LuMoO4 [C2/c] by r2SCAN+U => net moment 0.00 μB per atom
Ba3Fe2IrO9 [P-3m1] by r2SCAN+U => net moment 0.00 μB per atom
nickel iron palladium oxide (Ni₂FePdO₆) [#146] by r2SCAN+U => net moment 0.20 μB per atom
sodium ferrate(IV) [#2] by r2SCAN+U => net moment 0.00 μB per atom
strontium vanadium oxide (SrVO₃) [#140] by r2SCAN+U => net moment 0.00 μB per atom
La2NiRuO6 [P21/c] by r2SCAN+U => net moment 0.00 μB per atom
gold chromium telluride (AuCrTe₄) [#10] by r2SCAN+rVV10 => net moment 0.00 μB per atom
cerium arsenide (Ce₄As₃) [#220] by r2SCAN+rVV10 => net moment 0.95 μB per atom